Simulation summary

crystal; space group; system; method; isomeric shift of ruthenium referred to Ru metal [mm/s]; ruthenium nuclear quadrupole coupling e²Qq [mm/s]; zz component of the Ru electric-field-gradient tensor in its principal axis system [×10²¹ V/m²]; ηQ(Ru)
Ti3Ni2Ru; P4/mmm; Ru-99 Mossbauer data; r²SCAN; 0.10; 0.14; 1.87; 0.00
EuRu4B4; I41/acd; Ru-99 Mossbauer data; r²SCAN; -0.23; -0.46; -5.90; 0.49
RuOF; P42/m; Ru-99 Mossbauer data; r²SCAN; -0.69; -0.70; -9.03; 0.31
La2Ru2Ge; C2/c; Ru-99 Mossbauer data; r²SCAN; -0.06; -0.68; -8.80; 0.91
Ba3LaRuIrO9; P63mc; Ru-99 Mossbauer data; r²SCAN; 0.06; 0.11; 1.46; 0.04
Ti2NbRu; P4/mmm; Ru-99 Mossbauer data; r²SCAN; 0.05; -0.07; -0.96; 0.00
Y2RuIr3Ga4; P-4m2; Ru-99 Mossbauer data; r²SCAN; -0.39; 0.96; 12.4; 0.00
Zr3Ru3Ge2Si; P-62m; 99Ru Mössbauer spectrum; r²SCAN; -0.30; 0.16; 2.01; 0.51